Simulation summary

* (110) surface of tetragonal (P42/nmc) HfO2, indexed on the primitive cell, with water at a chemical potential of -1.0 eV from a free molecule's energy at 0 K, lowest termination found: r2SCAN+rVV10 (remark: not checked against measurements) water coverage 7.7 H2O per nm²